Computed values

Within r2SCAN+rVV10, Er1 K3 La2 Se6 (C2/m, no. 12) is found to have a first-neighbor distance r(Er–Se) of 2.87 Å, a first-neighbor distance r(La–Se) of 3.01 Å and a first-neighbor distance r(K–Se) of 3.27 Å.

Within r2SCAN, Au2 La6 Ni1 (P2₁/c, no. 14) is found to have a first-neighbor distance r(La–Ni) of 2.70 Å and a first-neighbor distance r(La–Au) of 3.07 Å.

Within r2SCAN+rVV10, As1 La4 P1 Se2 (P2/m, no. 10) is found to have a first-neighbor distance r(La–P) of 2.98 Å, a first-neighbor distance r(La–As) of 3.02 Å and a first-neighbor distance r(La–Se) of 3.08 Å.

Ba4SbP (P4/mmm) was studied in r2SCAN+rVV10, where its first-neighbor distance r(Ba–P) equals 3.33 Å and its first-neighbor distance r(Ba–Sb) equals 3.53 Å.

Ni1 Sn4 Y2 (Amm2, no. 38) was studied in r2SCAN, where its first-neighbor distance r(Ni–Sn) equals 2.45 Å, its nearest-neighbour spacing d(Sn–Sn) equals 2.90 Å and its first-neighbor distance r(Y–Sn) equals 3.19 Å.

In1 Ni4 Zn1 (C2/m, no. 12) was studied in r2SCAN, where its nearest-neighbour spacing d(Ni–Ni) equals 2.45 Å, its first-neighbor distance r(Ni–Zn) equals 2.53 Å and its first-neighbor distance r(Ni–In) equals 2.61 Å.

Fe13Ge3 (Pm-3m) was studied in r2SCAN, where its nearest-neighbour spacing d(Fe–Fe) equals 2.46 Å and its first-neighbor distance r(Fe–Ge) equals 2.52 Å.

Within r2SCAN+rVV10, Al1 Ba1 La1 S4 (P2₁/m, no. 11) is found to have a first-neighbor distance r(Al–S) of 2.23 Å, a first-neighbor distance r(La–S) of 2.91 Å and a first-neighbor distance r(Ba–S) of 3.11 Å.

Within r2SCAN, Cu13 Mn1 S16 Sn3 (P4̄3n, no. 218) is found to have a first-neighbor distance r(Cu–S) of 2.27 Å, a first-neighbor distance r(Mn–S) of 2.29 Å and a first-neighbor distance r(Sn–S) of 2.43 Å.

Cu1 Hg1 O4 Pd1 (Imma, no. 74) was studied in r2SCAN+U, where its first-neighbor distance r(Cu–O) equals 1.98 Å, its first-neighbor distance r(Pd–O) equals 2.01 Å and its first-neighbor distance r(Hg–O) equals 2.21 Å.

Co1 Cu1 Zr4 (P4/mmm, no. 123) was studied in r2SCAN, where its first-neighbor distance r(Zr–Co) equals 2.80 Å and its first-neighbor distance r(Zr–Cu) equals 2.86 Å.

Br1 Cl1 H1 Na3 (P2₁/m, no. 11) was studied in r2SCAN+rVV10, where its first-neighbor distance r(Na–H) equals 2.15 Å, its first-neighbor distance r(Na–Cl) equals 2.71 Å and its first-neighbor distance r(Na–Br) equals 2.91 Å.

Fe1 Mg2 O6 Ta1 (P2₁/m, no. 11) was studied in r2SCAN+U, where its first-neighbor distance r(Ta–O) equals 1.96 Å, its first-neighbor distance r(Mg–O) equals 2.01 Å and its first-neighbor distance r(Fe–O) equals 2.02 Å.

Within r2SCAN+U+rVV10, Br4 Fe1 Li1 Tl1 (I4̄, no. 82) is found to have a first-neighbor distance r(Fe–Br) of 2.50 Å, a first-neighbor distance r(Li–Br) of 2.50 Å and a first-neighbor distance r(Tl–Br) of 3.29 Å.

Within r2SCAN, TaV2Fe3 (P4/mmm) is found to have a first-neighbor distance r(V–Fe) of 2.51 Å and a first-neighbor distance r(Ta–Fe) of 2.68 Å.

Within r2SCAN, La2 Pt1 Rh2 Si3 (Amm2, no. 38) is found to have a first-neighbor distance r(Rh–Si) of 2.42 Å, a first-neighbor distance r(Pt–Si) of 2.47 Å, a nearest-neighbour spacing d(Si–Si) of 2.47 Å, a first-neighbor distance r(La–Pt) of 3.16 Å and a first-neighbor distance r(La–Si) of 3.17 Å.

As2 Sb3 Sc6 Te1 (C2/m, no. 12) was studied in r2SCAN, where its first-neighbor distance r(Sc–As) equals 2.75 Å, its first-neighbor distance r(Sc–Sb) equals 2.84 Å and its first-neighbor distance r(Sc–Te) equals 2.92 Å.

Ni7 Ti1 (Fm3̄m, no. 225) was studied in r2SCAN, where its nearest-neighbour spacing d(Ni–Ni) equals 2.49 Å and its first-neighbor distance r(Ti–Ni) equals 2.49 Å.

Ag1 In1 Sc2 (P4/mmm, no. 123) was studied in r2SCAN, where its first-neighbor distance r(Sc–Ag) equals 3.02 Å and its first-neighbor distance r(Sc–In) equals 3.02 Å.

Au2 La6 N1 P1 (P2₁/c, no. 14) was studied in r2SCAN+rVV10, where its first-neighbor distance r(La–N) equals 2.55 Å, its first-neighbor distance r(La–P) equals 2.89 Å and its first-neighbor distance r(La–Au) equals 3.07 Å.

Sc2PtAl (P4/mmm) was studied in r2SCAN, where its first-neighbor distance r(Sc–Pt) equals 2.84 Å and its first-neighbor distance r(Sc–Al) equals 2.92 Å.

Within r2SCAN, NiPt5Al2 (Pbam) is found to have a first-neighbor distance r(Ni–Pt) of 2.60 Å and a first-neighbor distance r(Pt–Al) of 2.61 Å.

LaY4Ag5 (P4/mmm) was studied in r2SCAN, where its first-neighbor distance r(Y–Ag) equals 3.09 Å and its first-neighbor distance r(La–Ag) equals 3.34 Å.

Within r2SCAN+rVV10, C₁₈H₂₆N₄NiO₄ (P1̄, no. 2) is found to have a first-neighbor distance r(H–C) of 1.08 Å, a first-neighbor distance r(C–O) of 1.26 Å, a first-neighbor distance r(N–C) of 1.35 Å and a first-neighbor distance r(N–Ni) of 2.06 Å.